| compound | system | functional | remark | result |
|---|---|---|---|---|
| amorphous In-Ga-Zn-O (In:Ga:Zn = 4:1:1) | O atom (bonded to 4 In; 3.17 Å from the defect) at an O vacancy with one H 4.0 Å away (charge -1; as H on metal; the missing O was bonded to 4 In; the metals nearest to the vacant site are In at 1.7 Å, In at 1.9 Å, In at 2.0 Å, Zn at 3.7 Å and Ga at 3.8 Å) | r²SCAN | not checked against measurements; a learned potential made the glass; metals trap two of the electrons, and in HSE06 such forms are almost never as stable as charge +1; without the cell's charged background, about 0.2 eV higher per unit of positive charge; with the core hole its sign may differ | initial-state O 1s core-level shift (CLS) from the mean O binding energy in the defect-free film 0.13 eV; initial-state contribution to the O 1s binding energy shift, referenced to the same atom with no defect present 0.03 eV |
| amorphous InGaO_x (In/Ga = 1/1) | O atom (bonded to 3 In; 3.36 Å from the defect) at an O vacancy holding one H (charge +1; as H on metal; the missing O was bonded to 3 In and 1 Ga; nearest metals Ga at 1.9 Å, In at 2.3 Å, In at 2.6 Å, In at 2.7 Å and Ga at 3.6 Å) | r²SCAN | not checked against measurements; a learned potential made the glass; without the cell's charged background, about 0.2 eV higher per unit of positive charge; with the core hole its sign may differ | initial-state O 1s core-level shift (CLS) from the mean O binding energy in the defect-free film -0.61 eV; initial-state contribution to the O 1s binding energy shift, referenced to the same atom with no defect present 0.16 eV |
| amorphous In-Ga oxide (In:Ga = 1:5) | O atom (bonded to 3 Ga; 3.11 Å from the defect) at an O vacancy (charge 0; the missing O was bonded to 3 Ga; nearest metals Ga at 1.4 Å, Ga at 1.7 Å, Ga at 2.8 Å, Ga at 3.1 Å and Ga at 3.3 Å) | r²SCAN | not checked against measurements; a learned potential made the glass; includes a lasting rearrangement of the glass; with the core hole its sign may differ | initial-state O 1s core-level shift (CLS) from the mean O binding energy in the defect-free film 0.10 eV; initial-state contribution to the O 1s binding energy shift, referenced to the same atom with no defect present -0.08 eV |
| amorphous In-Ga-Zn-O (In:Ga:Zn = 2:1:3) | O atom (bonded to 2 Ga and 2 Zn; 2.02 Å from the defect) at an O vacancy (charge +2; the missing O was bonded to 2 Ga and 2 Zn; nearest metals Ga at 1.9 Å, Zn at 2.4 Å, Ga at 2.4 Å, Zn at 2.5 Å and Zn at 3.6 Å) | r²SCAN | not checked against measurements; a learned potential made the glass; includes a lasting rearrangement of the glass; without the cell's charged background, about 0.2 eV higher per unit of positive charge; with the core hole its sign may differ | initial-state O 1s core-level shift (CLS) from the mean O binding energy in the defect-free film 0.55 eV; initial-state contribution to the O 1s binding energy shift, referenced to the same atom with no defect present 0.51 eV |
| amorphous In-Ga-Zn-O (In:Ga:Zn = 1:1:4) | O atom (bonded to 1 Ga and 3 Zn; 3.24 Å from the defect) at an O vacancy (charge 0; the missing O was bonded to 4 Zn; nearest metals Zn at 1.6 Å, Zn at 1.7 Å, Zn at 1.8 Å, Zn at 1.8 Å and Ga at 3.5 Å) | r²SCAN | not checked against measurements; a learned potential made the glass; with the core hole its sign may differ | initial-state O 1s core-level shift (CLS) from the mean O binding energy in the defect-free film -0.01 eV; initial-state contribution to the O 1s binding energy shift, referenced to the same atom with no defect present -0.01 eV |
| amorphous GaZnO_x (Ga/Zn = 1/1) | O atom (bonded to 4 Zn; 3.13 Å from the defect) at an O vacancy (charge +2; the missing O was bonded to 2 Ga and 2 Zn; nearest metals Ga at 1.9 Å, Zn at 2.2 Å, Zn at 2.3 Å, Ga at 3.3 Å and Zn at 3.6 Å) | r²SCAN | not checked against measurements; a learned potential made the glass; includes a lasting rearrangement of the glass; without the cell's charged background, about 0.2 eV higher per unit of positive charge; with the core hole its sign may differ | initial-state O 1s core-level shift (CLS) from the mean O binding energy in the defect-free film 0.04 eV; initial-state contribution to the O 1s binding energy shift, referenced to the same atom with no defect present 0.20 eV |
| amorphous In-Ga-Zn oxide (In:Ga:Zn = 5:1:6) | O atom (bonded to 2 In and 1 Ga; to 3 In without the defect; 3.32 Å from the defect) at interstitial H (charge +1; as a hydroxyl; nearest metals Zn at 2.4 Å, Zn at 2.4 Å, In at 2.6 Å, Ga at 2.7 Å and In at 2.9 Å) | r²SCAN | not checked against measurements; a learned potential made the glass; without the cell's charged background, about 0.2 eV higher per unit of positive charge; with the core hole its sign may differ | initial-state O 1s core-level shift (CLS) from the mean O binding energy in the defect-free film -0.29 eV; initial-state contribution to the O 1s binding energy shift, referenced to the same atom with no defect present 0.23 eV |
| amorphous In-Ga-Zn-O (In:Ga:Zn = 10:1:1) | O atom (of a hydroxyl; neighbours Zn at 2.09 Å (which has 5 O), In at 2.20 Å (6 O), In at 2.29 Å (5 O); H at 0.969 Å; 0.97 Å from the defect) at interstitial H (charge -1; as a hydroxyl; nearest metals Zn at 2.5 Å, In at 2.6 Å, In at 2.8 Å, In at 2.9 Å and In at 3.3 Å) | r²SCAN | not checked against measurements; a learned potential made the glass; it may ionize in a larger cell; metals trap two of the electrons, and in HSE06 such forms are almost never as stable as charge +1; without the cell's charged background, about 0.2 eV higher per unit of positive charge; with the core hole its sign may differ | initial-state O 1s core-level shift (CLS) from the mean O binding energy in the defect-free film 0.72 eV; initial-state contribution to the O 1s binding energy shift, referenced to the same atom with no defect present 1.49 eV |
| amorphous In-Ga-Zn oxide (In:Ga:Zn = 3:1:2) | O atom (bonded to 2 In and 1 Ga; 2.77 Å from the defect) at an O vacancy with one H 4.4 Å away (charge -1; as H on metal; the missing O was bonded to 3 In; the metals nearest to the vacant site are In at 1.5 Å, In at 2.2 Å, Ga at 2.5 Å, In at 2.7 Å and In at 3.5 Å) | r²SCAN | not checked against measurements; a learned potential made the glass; it may ionize in a larger cell; metals trap two of the electrons, and in HSE06 such forms are almost never as stable as charge +1; includes a lasting rearrangement of the glass; without the cell's charged background, about 0.2 eV higher per unit of positive charge; with the core hole its sign may differ | initial-state O 1s core-level shift (CLS) from the mean O binding energy in the defect-free film 0.03 eV; initial-state contribution to the O 1s binding energy shift, referenced to the same atom with no defect present 0.09 eV |
| amorphous In-Ga-Zn-O (In:Ga:Zn = 1:3:6) | O atom (bonded to 1 In, 1 Ga and 1 Zn; 2.85 Å from the defect) at an O vacancy holding one H (charge +1; as H on metal; the missing O was bonded to 1 Ga and 3 Zn; nearest metals Zn at 1.8 Å, Zn at 1.8 Å, Zn at 2.7 Å, Zn at 2.9 Å and Ga at 2.9 Å) | r²SCAN | not checked against measurements; a learned potential made the glass; includes a lasting rearrangement of the glass; without the cell's charged background, about 0.2 eV higher per unit of positive charge; with the core hole its sign may differ | initial-state O 1s core-level shift (CLS) from the mean O binding energy in the defect-free film 0.02 eV; initial-state contribution to the O 1s binding energy shift, referenced to the same atom with no defect present -0.01 eV |
| amorphous In-Ga oxide (In:Ga = 2:1) | O atom (bonded to 3 In and 1 Ga; 3.17 Å from the defect) at an O vacancy (charge 0; the missing O was bonded to 2 In and 1 Ga; nearest metals In at 1.6 Å, Ga at 1.7 Å, In at 2.6 Å, In at 3.3 Å and In at 3.6 Å) | r²SCAN | not checked against measurements; a learned potential made the glass; with the core hole its sign may differ | initial-state O 1s core-level shift (CLS) from the mean O binding energy in the defect-free film 0.00 eV; initial-state contribution to the O 1s binding energy shift, referenced to the same atom with no defect present -0.17 eV |
| amorphous In-Ga-Zn-O (In:Ga:Zn = 2:3:1) | O atom (bonded to 1 In and 2 Ga; 3.41 Å from the defect) at interstitial H (charge +1; as a hydroxyl; nearest metals Ga at 2.6 Å, In at 2.7 Å, In at 2.7 Å, Zn at 3.2 Å and Ga at 3.2 Å) | r²SCAN | not checked against measurements; a learned potential made the glass; includes a lasting rearrangement of the glass; without the cell's charged background, about 0.2 eV higher per unit of positive charge; with the core hole its sign may differ | initial-state O 1s core-level shift (CLS) from the mean O binding energy in the defect-free film -0.23 eV; initial-state contribution to the O 1s binding energy shift, referenced to the same atom with no defect present -0.01 eV |
| amorphous In-Ga-Zn oxide (In:Ga:Zn = 3:2:1) | O atom (bonded to 3 In and 1 Ga; 2.65 Å from the defect) at interstitial H (charge +1; as a hydroxyl; nearest metals Ga at 2.4 Å, In at 2.5 Å, In at 2.8 Å, In at 2.9 Å and In at 3.0 Å) | r²SCAN | not checked against measurements; a learned potential made the glass; without the cell's charged background, about 0.2 eV higher per unit of positive charge; with the core hole its sign may differ | initial-state O 1s core-level shift (CLS) from the mean O binding energy in the defect-free film -0.04 eV; initial-state contribution to the O 1s binding energy shift, referenced to the same atom with no defect present 0.08 eV |
| amorphous InZnO_x (In/Zn = 1/5) | O atom (neighbours Zn at 2.00 Å (which has 5 O), Zn at 2.01 Å (4 O), In at 2.03 Å (4 O), Zn at 2.08 Å (4 O)), defect-free, quenched sample 6 | r²SCAN | not checked against measurements; a learned potential made the glass | initial-state O 1s core-level shift (CLS) from the mean O binding energy in the defect-free film 0.07 eV |
| amorphous Ga-Zn oxide (Ga:Zn = 5:1) | O atom (bonded to 2 Ga and 1 Zn; 3.92 Å from the defect) at an O vacancy (charge +2; the missing O was bonded to 3 Ga; nearest metals Ga at 2.2 Å, Ga at 2.5 Å, Ga at 2.6 Å, Ga at 3.1 Å and Zn at 3.1 Å) | r²SCAN | not checked against measurements; a learned potential made the glass; without the cell's charged background, about 0.2 eV higher per unit of positive charge; with the core hole its sign may differ | initial-state O 1s core-level shift (CLS) from the mean O binding energy in the defect-free film -0.46 eV; initial-state contribution to the O 1s binding energy shift, referenced to the same atom with no defect present -0.03 eV |
| amorphous In-Ga-Zn oxide (In:Ga:Zn = 1:4:1) | O atom (bonded to 2 Ga and 1 Zn; to 1 In, 2 Ga and 1 Zn without the defect; 2.59 Å from the defect) at interstitial H (charge -1; as a hydroxyl; nearest metals Zn at 2.4 Å, Ga at 2.5 Å, In at 2.6 Å, Zn at 2.7 Å and Zn at 2.7 Å) | r²SCAN | not checked against measurements; a learned potential made the glass; it may ionize in a larger cell; metals trap two of the electrons, and in HSE06 such forms are almost never as stable as charge +1; without the cell's charged background, about 0.2 eV higher per unit of positive charge; with the core hole its sign may differ | initial-state O 1s core-level shift (CLS) from the mean O binding energy in the defect-free film -0.49 eV; initial-state contribution to the O 1s binding energy shift, referenced to the same atom with no defect present -0.45 eV |
| amorphous In-Ga-Zn oxide (In:Ga:Zn = 2:1:1) | O atom (bonded to 3 In and 1 Ga; 2.48 Å from the defect) at an O vacancy holding one H (charge -1; as H on metal; the missing O was bonded to 3 In and 1 Zn; nearest metals Zn at 1.7 Å, In at 1.9 Å, In at 2.0 Å, In at 2.4 Å and Ga at 3.7 Å) | r²SCAN | not checked against measurements; a learned potential made the glass; it may ionize in a larger cell; metals trap two of the electrons, and in HSE06 such forms are almost never as stable as charge +1; without the cell's charged background, about 0.2 eV higher per unit of positive charge; with the core hole its sign may differ | initial-state O 1s core-level shift (CLS) from the mean O binding energy in the defect-free film 0.21 eV; initial-state contribution to the O 1s binding energy shift, referenced to the same atom with no defect present -0.14 eV |
| amorphous InGaO_x (In/Ga = 1/2) | O atom (bonded to 1 In and 2 Ga; 3.80 Å from the defect) at an O vacancy (charge 0; the missing O was bonded to 2 In and 1 Ga; nearest metals Ga at 1.6 Å, In at 1.7 Å, In at 2.7 Å, In at 2.9 Å and Ga at 3.4 Å) | r²SCAN | not checked against measurements; a learned potential made the glass; with the core hole its sign may differ | initial-state O 1s core-level shift (CLS) from the mean O binding energy in the defect-free film -0.26 eV; initial-state contribution to the O 1s binding energy shift, referenced to the same atom with no defect present -0.21 eV |
| amorphous InGaO_x (In/Ga = 3/1) | O atom (bonded to 3 In and 1 Ga; 3.28 Å from the defect) at an O vacancy (charge 0; the missing O was bonded to 2 In and 1 Ga; nearest metals In at 1.9 Å, In at 2.1 Å, Ga at 2.1 Å, In at 3.4 Å and In at 3.5 Å) | r²SCAN | not checked against measurements; a learned potential made the glass; it may ionize in a larger cell; with the core hole its sign may differ | initial-state O 1s core-level shift (CLS) from the mean O binding energy in the defect-free film 0.19 eV; initial-state contribution to the O 1s binding energy shift, referenced to the same atom with no defect present 0.20 eV |
| amorphous GaZnO_x (Ga/Zn = 1/5) | O atom (bonded to 1 Ga and 2 Zn; 3.31 Å from the defect) at an O vacancy holding one H (charge -1; as H on metal; the missing O was bonded to 4 Zn; nearest metals Zn at 1.6 Å, Zn at 1.7 Å, Zn at 1.7 Å, Zn at 2.2 Å and Zn at 3.5 Å) | r²SCAN | not checked against measurements; a learned potential made the glass; metals trap two of the electrons, and in HSE06 such forms are almost never as stable as charge +1; without the cell's charged background, about 0.2 eV higher per unit of positive charge; with the core hole its sign may differ | initial-state O 1s core-level shift (CLS) from the mean O binding energy in the defect-free film -0.04 eV; initial-state contribution to the O 1s binding energy shift, referenced to the same atom with no defect present 0.14 eV |
| amorphous In-Ga-Zn-O (In:Ga:Zn = 3:1:1) | O atom (bonded to 2 In and 2 Zn; to 2 In and 1 Zn without the defect; 2.71 Å from the defect) at interstitial H (charge -1; as a hydroxyl; nearest metals Zn at 2.4 Å, In at 2.6 Å, Ga at 2.6 Å, In at 2.7 Å and In at 2.9 Å) | r²SCAN | not checked against measurements; a learned potential made the glass; metals trap two of the electrons, and in HSE06 such forms are almost never as stable as charge +1; includes a lasting rearrangement of the glass; without the cell's charged background, about 0.2 eV higher per unit of positive charge; with the core hole its sign may differ | initial-state O 1s core-level shift (CLS) from the mean O binding energy in the defect-free film 0.05 eV; initial-state contribution to the O 1s binding energy shift, referenced to the same atom with no defect present 0.25 eV |
| amorphous In-Ga-Zn-O (In:Ga:Zn = 5:1:3) | O atom (bonded to 2 In and 1 Ga; 2.54 Å from the defect) at interstitial H (charge +1; as a hydroxyl; nearest metals Ga at 2.5 Å, In at 2.6 Å, In at 2.6 Å, In at 2.9 Å and In at 3.1 Å) | r²SCAN | not checked against measurements; a learned potential made the glass; without the cell's charged background, about 0.2 eV higher per unit of positive charge; with the core hole its sign may differ | initial-state O 1s core-level shift (CLS) from the mean O binding energy in the defect-free film 0.16 eV; initial-state contribution to the O 1s binding energy shift, referenced to the same atom with no defect present 0.05 eV |
| amorphous Ga-Zn oxide (Ga:Zn = 1:2) | O atom (bonded to 1 Ga and 3 Zn; 2.84 Å from the defect) at an O vacancy holding one H (charge +1; as H on metal; the missing O was bonded to 1 Ga and 2 Zn; nearest metals Ga at 1.8 Å, Zn at 1.9 Å, Zn at 2.4 Å, Zn at 3.3 Å and Zn at 3.4 Å) | r²SCAN | not checked against measurements; a learned potential made the glass; without the cell's charged background, about 0.2 eV higher per unit of positive charge; with the core hole its sign may differ | initial-state O 1s core-level shift (CLS) from the mean O binding energy in the defect-free film 0.29 eV; initial-state contribution to the O 1s binding energy shift, referenced to the same atom with no defect present 0.29 eV |
| amorphous InGaZnO4 of low density (5.24 g/cm³) | O atom (bonded to 2 In, 1 Ga and 1 Zn; 2.93 Å from the defect) at an O vacancy (charge +2; the missing O was bonded to 1 In, 1 Ga and 1 Zn; nearest metals Ga at 2.4 Å, In at 2.5 Å, Zn at 2.6 Å, Ga at 2.8 Å and Zn at 3.3 Å) | r²SCAN | not checked against measurements; a learned potential made the glass; without the cell's charged background, about 0.2 eV higher per unit of positive charge; with the core hole its sign may differ | initial-state O 1s core-level shift (CLS) from the mean O binding energy in the defect-free film 0.38 eV; initial-state contribution to the O 1s binding energy shift, referenced to the same atom with no defect present 0.40 eV |